{"formula": "dissociation of CO2* into CO* and O* on the Si-terminated HfSi(210) surface (lattice parameters b < c < a)", "xc": "optB88-vdW//rev-vdW-DF2", "remark": "the same calculation in rev-vdW-DF2 missed its lab check", "activation barrier relative to the adsorbed reactant [eV]": 0.91, "TS energy vs. gas-phase reactant [eV]": -0.50}
{"formula": "monoclinic HfO2", "case": "complex formed by a Ca-for-Hf substitution and an Al-for-Hf substitution, defect charge of -3", "xc": "r2SCAN", "remark": "such values missed their lab check, which had only other elements", "initial-state Hf 4f core-level binding energy shift relative to the pristine crystal for an atom 2.8 Å from the defect center [eV]": -1.00, "initial-state Hf 4f core-level binding energy shift relative to the pristine crystal for an atom 3.0 Å from the defect center [eV]": -0.62}
{"formula": "HfZrO4", "sg": "Pc", "case": "W on Hf's site next to a vacancy of Zr, polar orthorhombic phase, Hf and Zr in alternate (001) planes, charge -1, spin 1/2, about C1 symmetry, nucleus: Zr with 7 O at 2.04 to 2.31 Å, 3.22 Å from the atom with the most spin", "xc": "PBEsol on HSE06 geometries", "remark": "this charge is never the stable one; the isotropic part is numerically unsure by about 3 MHz; the isotropic part lacks core polarization", "⁹¹Zr isotropic hyperfine coupling constant [MHz]": 2.35}
{"formula": "non-crystalline Ga-Zn oxide of metal composition Ga:Zn = 1:2", "case": "O atom (bonded to 2 Ga and 1 Zn; 3.05 Å from the defect) at an O vacancy holding one H (charge +1; as H on metal; the missing O was bonded to 1 Ga and 2 Zn; nearest metals Ga at 1.7 Å, Zn at 1.9 Å, Zn at 3.3 Å, Zn at 3.3 Å and Ga at 3.3 Å)", "xc": "r2SCAN", "remark": "not checked against measurements; a learned potential made the glass; without the cell's charged background, about 0.2 eV higher per unit of positive charge; with the core hole its sign may differ", "initial-state O 1s core-level shift (CLS) from the mean O binding energy in the defect-free film [eV]": 0.34, "defect-induced initial-state shift in the O 1s binding energy of the same atom [eV]": 0.04}
{"formula": "wurtzite GaN", "sg": "P63mc", "case": "F on N's site next to Mn on Ga's site, in its lowest form at each charge", "xc": "r2SCAN", "remark": "not checked against measurements", "lowest eigenvalue of the elastic dipole tensor in charge state +2, with the Fermi level at the VBM (positive for lattice expansion) [eV]": 0.2, "middle eigenvalue of the elastic dipole tensor, charge state +2, EF at the valence band maximum (positive for lattice expansion) [eV]": 12.6, "P_max(q = +2, EF = E_VBM), largest eigenvalue of the elastic dipole tensor (positive = expansion) [eV]": 15.1}
{"formula": "single O vacancy in the near-interface region of an amorphous Al2O3/(-201)-oriented β-Ga2O3 structure", "case": "6.0 Å into the β-Ga2O3 from interface 1, total charge +2, reaction: H in the O vacancy + H on a nearby anion → the vacancy + H2", "xc": "r²SCAN + harmonic transition-state theory", "remark": "one path at one site in one model; only H's modes are counted; no tunnelling; not checked against measurements", "kH/kD for the forward reaction at 125 °C": 3.1, "kH/kD for the forward reaction at 400 °C": 2.1, "hydrogen/deuterium rate ratio of the back reaction at 125 °C": 2.2, "hydrogen/deuterium rate ratio of the back reaction at 400 °C": 2.0}
{"formula": "cleavage of the Ti–O bond by aqueous HF2⁻ in the Ti(OH)3-OTi(OH)3 cluster model of TiO2", "case": "extra explicit waters: 2, etchant: 1 M, path: new group binds to the metal first", "xc": "ωB97M-V/SMD//B3LYP-D4", "remark": "this method missed its lab check; the metal has fewer neighbors than in many solids, so may react far more easily than its film; the metal may hold too few waters; ωB97M-V's barriers on metals are below measured ones; forms with a further bridge, which can be much lower, were left out", "ΔG‡(25 °C, largest rise from reactants or any earlier minimum) [kJ/mol]": 39.7, "log₁₀(k_TST/s⁻¹) per bond (25 °C, [etchant] = 1 M)": 5.8}
{"formula": "I-adsorbed W(110) (θ = 7.1 I/nm², initially adsorbate-free surface)", "case": "reaction HI(g) → I(surface) + 1/2 H2(g), in-plane supercell area: 0.85 nm2", "xc": "RPBE//r²SCAN+rVV10", "remark": "r2SCAN+rVV10 missed its lab check", "avg. reaction energy, zero to current coverage [eV]": -1.41}
{"formula": "NH2/H-terminated AlN(10-10) (one NH2 on each surface Al, one H on each surface N)", "case": "band of the rock of NH2 bonded to Al (6 modes per cell) at the reacting site before the step N-H* + HfCl4 → N-HfCl3* + HCl, slab model with a cell area of 0.9 nm²", "xc": "PBEsol", "ω_harm (intensity-weighted mean) [cm⁻¹]": 730}
{"formula": "sinoite (N2OSi2)", "case": "complex formed by an O-on-N antisite defect and a B-for-Si substitution, charge +1, spin 1/2, about C1 symmetry, nucleus: N with 1 B at 1.55 Å and 2 Si at 1.82 to 1.84 Å, with the most spin", "xc": "PBEsol on HSE06 geometries", "¹⁴N isotropic hyperfine coupling constant [MHz]": 12.6, "axial part b of the ¹⁴N hyperfine interaction (A∥ = a_iso + 2b) [MHz]": 21.2, "¹⁴N nuclear quadrupole coupling constant [MHz]": 0.61, "N↑ − N↓ in the atom's Voronoi cell [electrons]": 0.445}
{"formula": "CH3OH* dissociation into CH3* and OH* on Ir(111) with 7.8 preadsorbed CO per nm²", "case": "periodic surface cell of 1.03 square nanometres", "xc": "harmonic transition-state theory on rev-vdW-DF2", "remark": "this method missed its lab check on clean surfaces' barriers; the layer rearranges into a higher form than its reference, and a lower one may exist; a lower path, on which other bonds change too, may exist", "log10 k_fwd (s⁻¹) at 200 °C": -9.5, "log10 k_fwd (s⁻¹) at 300 °C": -5.6, "log10 k_fwd (s⁻¹) at 400 °C": -2.8, "log10 of the reverse rate constant in s⁻¹ at 300 °C, per site at unit coverages": -3.3, "log10 of the reactive sticking probability at 300 °C, assuming no blocking by the layer": -19.4}
{"formula": "(0001) surface of β-Si3N4 bearing 6.0 NH2 and 6.0 NH per square nanometer", "case": "band of the scissor of NH2 bonded to Si (one mode per cell) at the reacting site before the step N-H* + N-HfCl3* → (N)2HfCl2* + HCl (earlier: HfCl4 binds at N-H and loses Cl as HCl), slab model with a cell area of 1.5 nm²", "xc": "r²SCAN+rVV10", "remark": "such values missed their lab check in r2SCAN+rVV10", "harmonic normal-mode frequency [cm⁻¹]": 1555, "harmonic frequency ω of the deuterated analog (D for H) [cm⁻¹]": 1171}
{"formula": "reaction of aqueous HCl with Ga(OH)2(H2O)-OZn(OH)(H2O)2 (a model cluster for oxides of In, Ga, Zn or Sn, including IGZO and ITO) that breaks the Ga-O bond", "case": "with 3 extra waters treated explicitly, 1 mol L⁻¹ preassembled etchant, metal first coordinates the incoming group", "xc": "ωB97M-V/SMD//B3LYP-D4", "remark": "this method missed its lab check; includes the metal's uptake of water; the metal may hold too few waters; forms with a further bridge, which can be much lower, were left out", "relative Gibbs energy of the pre-reactive complex (25 °C, separated reactants as zero) [kJ/mol]": -76.0, "first transition-state free energy referenced to the reactants at infinite separation (gallium–chlorine bond formation, 25 °C) [kJ/mol]": -51.0, "ΔG(INT) relative to isolated reactants (bond unbroken, new metal-bound group other than H₂O, T = 25 °C) [kJ/mol]": -61.5, "G_rel of the product complex (25 °C, reference: infinitely separated reactants) [kJ/mol]": -42.7}
{"formula": "(110)-oriented molybdenum with 7.2 × 10¹⁴ sulfur atoms/cm² added to its bare surface", "case": "recoil ejection of MoS from the surface, outward-normal kick to the whole MoS group incl. shared ligands, 10 Mo-Mo, 1 Mo-S and 3 S-Mo bonds to the surface, Mo 1.72 Å below the highest atom, 0.84 nm² cell, 0 K", "xc": "r2SCAN", "average Mo-Mo bond length to the surface before the kick [Å]": 2.89, "Mo–S bond length to the surface before the recoil [Å]": 3.14, "mean length of its S–Mo bonds with the surface prior to the kick [Å]": 2.64, "pre-kick Mo-S bond length in the group [Å]": 2.50, "summed Bader atomic charges of the moiety before the momentum kick [e]": -0.43, "net Bader charge of the kicked molybdenum atom prior to recoil [e]": 0.26}
{"formula": "the reaction Al(EtCp)* → Al* + (EtCp)* on Al-terminated NiAl(100)", "xc": "r²SCAN+rVV10//rev-vdW-DF2", "remark": "the same calculation in rev-vdW-DF2 missed its lab check; the barrier may be far too high, as the path may not begin at the reactant's lowest pose", "TS energy vs. gas-phase reactant [eV]": -2.39}
{"formula": "(101) α-cristobalite SiO2 bearing 4.9 OCH3 groups per nm²", "case": "etch step (*O)3Si(OCH3) + HCl(g) → (*O)3SiCl + CH3OH(g) (HCl replacing OCH3), lateral cell size: 1.63 nm²", "xc": "r²SCAN+rVV10", "slab HOMO energy vs. vacuum before the reaction step [eV]": -6.72, "slab LUMO energy vs. vacuum before the reaction step [eV]": -0.48, "dipole change Δμ per cell along the outward surface normal (TS minus starting surface) [e Å]": -0.02}
{"formula": "N dangling bond backed by two Si and one Ga, with the N replaced by Se, near the Si3N4/polar Al0.25Ga0.75N interfaces", "case": "1.3 Å inside a-Si3N4, from interface 1, the metal face (0001) of Al0.25Ga0.75N against Si3N4", "xc": "HSE06", "remark": "one site in one model; a metastable level; this method missed its lab check", "thermodynamic charge transition level ε(+1/0) referenced to the Al0.25Ga0.75N valence band maximum [eV]": 1.20}
{"formula": "aqueous cleavage of the Si-O bond of Si(OH)2F-OH by F⁻ with NH4⁺", "case": "3 additional explicit water molecules, 1 M preassociated etchant, associative pathway", "xc": "ωB97M-V/C-PCM//B3LYP-D4", "remark": "this method missed its lab check", "relative Gibbs energy of the pre-reactive complex (25 °C, separated reactants as zero) [kJ/mol]": -1.4, "first transition-state free energy referenced to the reactants at infinite separation (silicon–fluorine bond formation, 25 °C) [kJ/mol]": 21.0, "relative free energy ΔG of the adduct IM1 at 25 °C (separated reactants taken as zero) [kJ/mol]": -5.2, "Gibbs free energy change from the isolated reactants to the third transition state (coupled Si-O cleavage and H transfer) at 25 °C [kJ/mol]": 40.9, "G_rel of the product complex (25 °C, reference: infinitely separated reactants) [kJ/mol]": 9.8}
{"formula": "ZB AsGa", "case": "Sn-for-As substitution, charge 0, spin 1/2, about C1 symmetry, nucleus: As with 4 Ga at 2.45 to 2.48 Å, 3.98 Å from the atom with the most spin", "xc": "DD-PBE0 on HSE06 geometries", "remark": "probably depends on the cell's size; sensitive to the k-mesh; rough, as it's sensitive to the k-mesh; the sign means little, as η is near 1", "⁷⁵As nuclear quadrupole coupling constant [MHz]": -6.21}
{"formula": "hexagonal Si2V", "sg": "P6222", "case": "C40 crystal, shear plane (11-21), shear direction [-12-1-3], cell otherwise free to relax", "xc": "RPBE", "remark": "the same calculation in r2SCAN missed its lab check", "ideal shear strength (first maximum of the true stress) [GPa]": 20.1}
{"formula": "a-Ga2O3", "case": "Ga atom (bonded to 4 O; 3.06 Å from the defect) at interstitial H (charge +1; as a hydroxyl; nearest metals Ga at 2.4 Å, Ga at 2.5 Å, Ga at 2.8 Å, Ga at 3.0 Å and Ga at 3.1 Å)", "xc": "HSE06 on r²SCAN geometries", "remark": "such values missed their lab check; a learned potential made the glass; includes a lasting rearrangement of the glass", "⁷¹Ga C_Q [MHz]": -14.0}
{"formula": "amorphous Ga-Zn oxide (Ga:Zn = 2:1)", "case": "O atom (bonded to 3 Ga and 1 Zn; 3.00 Å from the defect) at interstitial H (charge -1; as a hydroxyl; nearest metals Zn at 2.3 Å, Ga at 2.4 Å, Ga at 2.5 Å, Ga at 2.7 Å and Ga at 2.8 Å)", "xc": "r2SCAN", "remark": "such values missed their lab check; a learned potential made the glass; metals trap two of the electrons; includes a lasting rearrangement of the glass", "C_Q(¹⁷O) [MHz]": 3.39, "electric-field-gradient (EFG) asymmetry η": 0.72}
{"formula": "amorphous Al3O3N", "case": "reaction Al-N + H2 → Al-H + H-N of one molecule with one Al-N bond, at the bond with the lowest transition state found", "xc": "PBE0-D3(BJ) on r²SCAN+rVV10 geometries", "remark": "barely checked against measurements; a learned potential made the glass; probably about 0.2 eV too low, to judge by coupled cluster on molecules; the search is unsure in glasses with a metal", "activation energy relative to the molecule's lowest-energy state next to the bond [eV]": 0.58}
{"formula": "RhAl", "sg": "Pm-3m", "case": "Mn migration by the vacancy mechanism, on Al's site, paired with a vacancy of Al, rich limits set by the pure elements or spontaneous vacancies, ignoring other compounds", "xc": "RPBE on r²SCAN geometries", "remark": "the same calculation in r2SCAN missed its lab check; diffusion in real samples may be far faster", "diffusion activation energy at the equilibrium vacancy concentration under Rh-rich conditions [eV]": 2.46, "diffusion activation energy at the equilibrium vacancy concentration under Al-rich conditions [eV]": 4.04}
{"formula": "antiparallel bilayer with CdCl2 over ZrSe2 in the intermediate stacking half-way from AbC AcB to AbC BaC", "case": "sites labeled bottom to top, uppercase for anions and lowercase for cations, strained to the same lattice parameter", "xc": "LDA", "remark": "not checked against measurements", "relative energy ΔE (reference: AbC AcB stacking) [meV per unit cell]": 18.76, "vdW gap d_vdW (atomic plane to atomic plane) [Å]": 3.053, "electrostatic potential difference (vacuum above minus vacuum below) [mV]": 84.9}
{"formula": "Ge(001)-(2×1):H surface, apart from the reacting sites", "case": "reaction Br* + H* → HBr(g) (recombinative desorption) at facing atoms of two dimer rows (Ge-Br and Sn-H), 2.56 nm² simulation cell", "xc": "r²SCAN+rVV10", "remark": "a state with two lone dangling bonds may have a lower, spin-polarized form", "zero-point vibrational energy (ZPVE) correction to the reaction energy for forming the separated products [eV]": -0.04}
{"formula": "Si0.5Ge0.5(100)-(2×1) with one F per dimer atom", "case": "etch step (*Ge)(*Si)(*SiF)GeF + F(g) → (*Ge)(*Si)GeF2 + *SiF• (F• breaking the Ge-Si dimer bond, from the Ge side), at a site where one Ge atom starts bonded to F at 1.74, Si at 2.40, Si at 2.47, Ge at 2.44 Å, 1.22 nm² cell", "xc": "RPBE//r²SCAN+rVV10", "remark": "r2SCAN+rVV10 missed its lab check on barriers; a barrierless path may exist; a lower path may exist; any barrier to the etchant's arrival is left out; its electronic state is in doubt; one random arrangement of the alloy; semilocal DFT tends to lower or remove radicals' barriers; the saddle covers only a later part of the step; the saddle covers only part of the step", "reverse barrier [eV]": 0.30}
{"formula": "the reaction Si2H6* → 2 SiH3* on Si-terminated CoSi2(111) precovered with 2.7 (Cp) per nm²", "case": "1.49 nm² cell", "xc": "RPBE//rev-vdW-DF2", "remark": "the barrier may be far too high, as the path may not begin at the reactant's lowest pose; the layer rearranges into a higher form than its reference, and a lower one may exist; the search may have missed a lower arrangement of the layer; the clean surface's cell may differ in width", "transition-state energy relative to that on the clean surface, both referenced to the gas phase [eV]": 0.80}
{"formula": "cubic SZn", "case": "interstitial C atom, chemical potentials referenced to the elemental phases", "xc": "HSE06", "remark": "a lower state may be missing; not checked against measurements", "E_form at the VBM (q = -1) [eV]": 8.30, "E_form at the VBM (q = -2) [eV]": 11.35}
{"formula": "dimerized Si(100) (2×1) with a monolayer of H, one on each dimer atom", "case": "N atom (in C9H17N2Zr; bonded to 2 C and Zr; one of 2 alike) of the adsorbed product of the step Si-H* + ZrCp(NMe2)3 → Si-Zr(C5H5)(NMe2)2* + HNMe2, adsorbed at an areal density of 0.85/nm²", "xc": "HSE06 ΔSCF on r²SCAN+rVV10 geometries", "remark": "its lab check passed, but had no case like this; the product may have lower forms", "N 1s core ionization energy (relative to the vacuum level of the surface with no adsorbate, calibrated using one experimental peak) [eV]": 402.74}
{"formula": "Li_i in amorphous W4N", "case": "initial guess: largest voids, structure relaxed, mean across sites", "xc": "r2SCAN", "remark": "a learned potential made the glass", "electrons lost by Li at its resting site (Bader analysis) [e]": 0.82, "Bader volume of Li at its equilibrium site [Å3]": 2.5, "on-site magnetic moment of lithium in its relaxed configuration [Bohr magnetons]": 0, "distance from Li to its nearest neighbor at rest [Å]": 1.83}
{"formula": "hydroxyl-terminated α-Al2O3(0001) (15.3 μ-OH/nm²)", "case": "band of the symmetric Si-C stretch of CH3 bonded to Si (one mode per cell) at the reacting site before the step O-SiMe3* + Al2Me6 → O-Al2Me5* + SiMe4 (earlier: SiMe3(NMe2) binds at O-H and loses NMe2 as HNMe2), slab model with a cell area of 1.4 nm²", "xc": "rev-vdW-DF2", "average length of the stretching bonds [Å]": 1.894}